DFT results

## alpha-ZrNCl
HSE06+D3(BJ) results
remark: doubtful
directional harmonic mean hole mass ⟨1/mh*⟩⁻¹: 0.681 m0